{"formula": "the gas-phase protolysis CuI + CH3CH(CH3)OH → Cu(CH3CH(CH3)O) + HI", "xc": "ωB97X-D3(BJ)", "Cu-I distance (reacting bond in the first reactant) [Å]": 2.37, "Cu-I Mayer bond order (reacting bond in the first reactant)": 1.04, "Hirshfeld charge on the Cu in the first reactant [e]": 0.36, "H-O distance (reacting bond in the second reactant) [Å]": 0.96, "H-O Mayer bond order (reacting bond in the second reactant)": 0.98}